First-principles data

| Compound | System | Functional | Remark | Result |
|---|---|---|---|---|
| free-standing (101)-oriented anatase TiO2 film (I41/amd, 6 cation layers thick) | 2×1 cell, bare, doped with 1 Zr for Ti per 39 Å² cell, dopants in the middle layers | r²SCAN+rVV10 | not checked against measurements | solution energy (taking up monoclinic ZrO2 and giving off rutile TiO2) 0.634 eV per Zr; magnitude of the dopant-induced change in the vacuum potential step across the slab 0.07 eV |
| free-standing fluorite (Fm-3m) CeO2(111) slab with 6 cation layers | 1×2 cell, bare, doped with 1 Zr for Ce per 102 Å² cell, dopants in the outermost cation layer | r²SCAN+rVV10 | not checked against measurements | solution energy (taking up monoclinic ZrO2 and giving off fluorite CeO2) 0.731 eV per Zr; E_vac offset change vs. undoped film (dopant-side face − far face) 0.03 eV |